* amorphous InGaZnO4 of low density (5.53 g/cm³), O atom (bonded to 1 In, 1 Ga and 1 Zn; 3.36 Å from the defect) at interstitial H (charge -1; as a hydroxyl; nearest metals Zn at 2.6 Å, In at 2.8 Å, Ga at 2.9 Å, Ga at 2.9 Å and In at 3.1 Å): HSE06 on r²SCAN geometries (remark: such values missed their lab check; a learned potential made the glass; it may ionize in a larger cell; metals trap two of the electrons, and in HSE06 such forms are almost never as stable as charge +1) ¹⁷O quadrupole coupling constant (C_Q) 5.98 MHz